Computed values

ScAlN2 (P4/mmm, No. 123) | WC | electron band mass 0.21 m_0
germanium monoxide (GeO) (Cmc21, No. 36), at 4 GPa | GGA-PBE | calculated minimum direct energy gap 1.979 eV
Au4PbSnP4 (Amm2), -2.25% biaxial strain in the (001) plane | revPBE (remark: doubtful: it includes the strain energy of another functional's geometry) | strain energy 20.99 meV/atom
GaBP2 (R3m), -1.6% biaxial strain in the (0001) plane | PET-OMat-S (machine-learned potential) | frequency of the lowest Γ-point optical mode (negative values denote imaginary frequencies) 125.7 1/cm
MgMnSeTe (Pm) | DFT-LDA (remark: doubtful: it includes the strain energy of another functional's geometry) | E_f -0.41 eV atom⁻¹
Ga3PAs2 (P3m1, No. 156) | GW (G₀W₀@LDA) | calculated minimum direct energy gap 1.239 eV
SnGe2SiO8 (Pmmm, No. 47), +1% uniaxial strain along [010] | rigid-ion Morse (force field) | V/N 9.8 Å³ per atom
TiRu2IrO8 (P2/m, No. 10) | GGA-PBE | E_f -1.45 eV atom⁻¹
Mg2AsI (P3m1), -0.75% biaxial strain in the (10-10) plane | PET-OMat-S (machine-learned potential) | strain energy 0.847 meV/atom | half-trace of the in-plane stress tensor (compression negative) -0.666 GPa
Zr3HfO8 (Pmm2, No. 25), +1.5% uniaxial strain along [100] | GGA-PBEsol | calculated band gap E_g 4.02 eV
Tl2Pb2CrO6 (I4/mmm), on the lattice of Tl2Pb2CuO6 | GGA-PBE (remark: doubtful) | largest local magnetic moment (spin contribution) 1.406 μ_B
Ge3SiO8 (R-3), -2.4% biaxial strain in the (0001) plane | GGA-PBEsol | calculated minimum direct energy gap 2.002 eV
ZnAl (R-3m) | PBE+D3 | average DOS within approximately ±0.2 eV of the Fermi level 0.300 states/eV per atom | mean carrier speed at the Fermi energy 14.66 10⁵ m/s
manganese(II) bromide (MnBr2), two-dimensional structure, +0.5% biaxial strain in its plane | GGA-PBEsol (remark: without LO-TO splitting) | ω_max(Γ) 237 1/cm
Ni5Pd3 (I4/mmm, No. 139), +1% biaxial strain in the (001) plane | GGA-PBE | magnetic moment 0.59 Bohr magnetons per atom
CuBiNF (P3m1, No. 156) | BLYP | E_f -0.26 eV atom⁻¹
Au2In2SeS3 (C2, No. 5) | r2SCAN+D3(BJ)-ATM | electron band mass 0.51 m_0
MnRu3 (Pmmm, No. 47) | WC | magnetic moment 0.43 Bohr magnetons per atom
Zr3PtS8 (R-3m), -1% biaxial strain in the (11-20) plane | GGA-PBE | lattice constant a 7.364 Å | lattice parameter c 17.05 Å | mass per unit volume 4.477 g/cm³ | mean NN distance 2.494 Å | minimum distance from Zr to its nearest neighbors 2.558 Å | longest Zr–neighbour distance in the first coordination sphere 2.582 Å
Hf2Au3Al3 (Amm2, No. 38), on the lattice of Hf2Au3Ga3 | GGA-PBE | average DOS within approximately ±0.2 eV of the Fermi level 0.465 states/eV per atom
pyrite-type magnesium ditelluride, +1.5% biaxial strain in the (111) plane | GGA-PBEsol (remark: doubtful) | static dielectric constant ε_0 14.9
CoNiAl2 (Fm-3m) | GGA-PBE | frequency of the lowest Γ-point optical mode (negative values denote imaginary frequencies) 197.6 1/cm
CdZn2Te3 (Cm, No. 8), Cm order with 39% unlike pairs | GGA-PBE | energy measured from that of the Cm ordering with an unlike-pair fraction of 44% -2.221 meV/atom
HfZr3S2Se6 (Pm, No. 6), +3% uniaxial strain along [010] | PBE+D3(BJ) | V/N 24.2 Å³ per atom
TaWSi4 (C2/m, No. 12), -1.5% uniaxial strain along [100] | GGA-PBE | average DOS within approximately ±0.2 eV of the Fermi level 0.234 states/eV per atom | strain energy 4.455 meV/atom | uniaxial normal stress (compression negative) -6.824 GPa
BaNi2P2 (I4/mmm), +2% biaxial strain in the (001) plane | GGA-PBE | calculated band gap E_g 0.00 eV; vs observed: unstrained BaNi2P2 (122 type, I4/mmm): band gap 0 eV (a metal, no gap)
Ga4PAs3 (I-42m) | GGA-PBE | E_f -0.36 eV atom⁻¹
Cr2PBr2I (Pmm2, No. 25), spins alternating (110) planes | rev-vdW-DF2 | magnetic moment 0.00 Bohr magnetons per atom
zincblende hafnium nitride | WC | DOS at E_F 0.321 states/eV per atom
BaCuF4 (Cmc21, No. 36), +2% uniaxial strain along [100] | GGA-PBE | average DOS within approximately ±0.4 eV of the Fermi level 0.323 states/eV per atom
Sn3S2Se4, two-dimensional structure, +0.8% biaxial strain in its plane | optB88-vdW (remark: doubtful) | electron band mass 0.35 m_0
Ag2LiCl2Br (P3m1, No. 156) | GGA-PBE (remark: doubtful) | m_h* (harmonic average over directions) 0.866 m_0